Simulation summary

[DFT-r2SCAN] epsilon-nickel nitride, (0001)-oriented surface, no spin: surface energy γ = 2.01 J m⁻²
[r2SCAN+U] SrPbCu4O4 (P21/c, No. 14), temperature: 300: κ_L along c at room temperature (r2SCAN+U, phonon BTE) = 1.37 W/m-K
[DFT-r2SCAN] Ag2GaAl3 (P-3m1, No. 164): average volume per atom = 16.5 Å³/atom
[Boltzmann equation in PET-MAD, on a structure that the potential relaxed and DFT didn't, with Al's mass set to 69.7] L21 Fe2VAl, temperature: 300, mass of: Al, mass: 69.7: off-diagonal share of the phonon thermal conductivity at room temperature (BTE, machine-learned force field, mass of one atomic species changed) = 0.00 %, proportion of heat-carrying phonon scattering due to 4-phonon interactions at room temperature (Peierls-Boltzmann equation, machine-learning force field, one element assigned a different mass) = 12.0 %, mean free path Λ_50 at which the normalized cumulative κ_lat reaches 0.5 (BTE with an ML potential, one element's mass modified, T = 300 K) = 53.2 nm, phonon BTE thermal conductivity in the a direction at room temperature from an ML potential with a modified mass for one atomic species = 58.96 W/m-K, κ_ph,b (300 K, BTE with an ML potential, modified mass for one atomic species) = 58.96 W/m-K, lattice thermal conductivity along the c axis at room temperature (BTE, machine-learning potential) with the atomic mass of one element changed = 58.96 W/m-K
[phonons alone in r2SCAN, at 300 K] Lu3Sc4MgIr8 (P4/mmm, No. 123): mean free path of conduction electrons at room temperature with the r2SCAN meta-GGA = 82.2 nm
[anisotropic Eliashberg theory in r2SCAN] Sc4CON2 (P4/mmm, No. 123), spin-orbit: if heavy: T_c (anisotropic Eliashberg, r2SCAN, any SOC correction included) = 0.7 K
[DFT-r2SCAN] Mo2FeAl4B2 (Pmmn, No. 59): largest local moment = 1.21 Bohr magnetons, spontaneous magnetization = 0.00 T, modulus of the electron spin polarization P(E_F) = 0.00 %, ferromagnetic stabilization energy relative to the lowest competing magnetic order = -58 meV per magnetic atom
[r2SCAN+rVV10] CuHgZnAlS4 (I-4, No. 82), (110)-oriented surface: surface energy γ = 1.00 J m⁻²
[DFT-r2SCAN] BaSr2BiF4 (P4/mmm): ΔE_f = -3.40 eV/atom
[r2SCAN+rVV10] TaNbO2I4 (P1, No. 1): ΔE_f = -1.47 eV/atom
[r2SCAN+U, with a core hole] Fe2Sb2O(CO2)2F14 (P1), element: O: largest site-to-site difference in E_B(O 1s) in r2SCAN+U = 2.78 eV
[DFT-HSE06] PtGeS (Pca21, No. 29), temperature: 300: highest principal lattice thermal conductivity at room temperature from the Peierls–Boltzmann equation with the HSE06 hybrid functional = 31.31 W/m-K, isotropic average of κ_l at room temperature in the absence of isotopic disorder (HSE06 Boltzmann transport calculation) = 28.65 W/m-K, fractional four-phonon scattering rate Γ_4/Γ_tot of heat-carrying phonons at room temperature from the HSE06 Boltzmann transport equation (BTE) = 3.0 %, MFP below which phonons contribute 50% of κ_lat at room temperature (HSE06, BTE) = 165.1 nm, κ_lat (a axis, 300 K, HSE06 BTE) = 27.78 W/m-K, lattice thermal conductivity along the b axis at room temperature from the Boltzmann transport equation with HSE06 = 23.35 W/m-K
[DFT-r2SCAN] Ca2Y2Sc2ZrTiO12 (Pc, No. 7): ΔE_f = -3.68 eV/atom
[r2SCAN+U] K4NaCaNi6O12 (P1, No. 1): calculated VBM–CBM gap = 0.35 eV
[DFT-r2SCAN] PbU2O2 (I4/mmm, No. 139), (112)-oriented surface: workfunction = 3.05 eV
[DFT-r2SCAN] Cu2ZnSiSe4 (I-42m): B_0 = 72 GPa